formula  space group  case  theory  remark  result
InNa5S4  P2_1/m, #11  (0 0 1) surface plane, 15.6 Å slab  HSE06  -  E_surf 0.30 J/m2
SnPtPd  P-62m, #189  -  PBEsol  doubtful  density of electronic states g(E) within roughly 0.4 eV on either side of the Fermi level 0.317 states/eV per atom
ZrP2S6  P4_2/m, #84  Pb_P, 1/8 substitution  HSE06  -  calculated occupied-unoccupied gap 1.361 eV; net spin magnetic moment per cell 1 μB; largest local spin magnetic moment μ_spin 0.295 μB
TiHfS2Se2  Pm, #6  nanosheet, 3L  rVV10  -  density of electronic states g(E) within roughly 0.2 eV on either side of the Fermi level 0.115 states/eV per atom